Calculations on the etch step (*N)2(*NH)SiH + HF(g) + NH3(g) → (*N)(*NH)SiHF + *NH + NH3(g) (HF breaking the Si-N back bond (to *N), with NH3 as the proton's relay) on β-Si3N4(0001) with surface Si-H and NH densities of 6.0 and 6.0 nm⁻² (cell area 1.50 nm²) with RPBE//r2SCAN+rVV10 (remark: not checked against measurements) yield a total adsorption energy of the two co-adsorbed reactants (negative for exothermic adsorption) of -0.57 eV, a reaction energy from separated reactants to separated products of 0.58 eV, a net energy change from separated reactants to separated products at the best site located of -0.15 eV and a reaction energy from separated reactants to adsorbed products of 0.51 eV.
With HSE06-D3(BJ)//r2SCAN+rVV10, we obtain for the etch step (*CH2)(*O)2SiF + HF(g) + NH3(g) → (*O)2SiF2 + *CH3 + NH3(g) (HF breaking the Si-C back bond, with NH3 as the proton's relay; CH2 in place of one of the site's O neighbours) on hydroxylated (101) surface of α-cristobalite SiO2 with 4.9 single silanol groups nm⁻² (1.63 nm² supercell) (remark: not checked against measurements) a total adsorption energy of both molecules before reaction, negative if bound of -1.49 eV, a reaction energy from the separated reactants to the separated products of -0.41 eV, a reaction energy from the separated reactants to the adsorbed products, before desorption of -0.99 eV and a product desorption energy of 0.58 eV.